DFT results

compound; symmetry; case; method; remark; result
Pd5SSc; No. 123; neutral Pd vacancy defect (11-fold site), supercell of 28 atoms; r2SCAN+rVV10+SOC; -; DOS near EF (about ±0.4 eV) 0.398 states/eV per atom
PtSrZn; No. 62; -; AM05; -; DOS near EF (about ±0.4 eV) 0.357 states/eV per atom
Ag3Ga9Sr; No. 2; neutral Ga vacancy defect (site 5 of 5), supercell of 26 atoms; DFT-LDA; -; DOS near EF (about ±0.4 eV) 0.345 states/eV per atom
FeNi5PdPt; No. 38; -; r2SCAN meta-GGA; -; "DOS near EF (about ±0.4 eV) 0.945 states/eV per atom; maximum local spin moment 3.284 μ_B"
MoNb2ReSe8; No. 25; neutral Re-on-Se antisite defect (site 2 of 4), supercell of 24 atoms; r2SCAN+SOC; -; DOS near EF (about ±0.4 eV) 0.347 states/eV per atom
Ag5Pt; No. 187; Cu on the Ag site (site 2 of 3), 1 in every 20 substituted; r2SCAN meta-GGA; doubtful; DOS near EF (about ±0.4 eV) 0.332 states/eV per atom
Pd3PtSe8; No. 12; -; v2-sregTM; -; DOS near EF (about ±0.4 eV) 0.357 states/eV per atom
AgInNi4; No. 216; Pd on the Ag site, 1 in every 4 substituted; r2SCAN+SOC; "not the ground state; doubtful"; DOS near EF (about ±0.4 eV) 0.996 states/eV per atom